Calculated properties

Task: estimate the r²SCAN result for the (011) surface of MnFe14Al in Cmmm.
Answer: surface formation energy 2.24 J m⁻²

Q: What does r²SCAN give for the (001) surface of Au6InAl2 in C2/c?
A: The surface formation energy is 0.70 J m⁻².